Within PBEsol ΔSCF on r2SCAN geometries, a complex of a substitutional Zn impurity at the Cu site and a substitutional Cl impurity at the O site in cuprite (Cu2O) (charge 0, atom: Cu with 1 O at 1.93 Å, 1 Zn at 2.36 Å, 2 Cu at 2.47 to 2.58 Å and 1 Cl at 2.51 Å, 1.7 Å from the defect) (remark: such values missed their lab check, which had only other elements) is found to have a core-level Cu 2p binding-energy shift (relative to the perfect crystal) of -0.11 eV.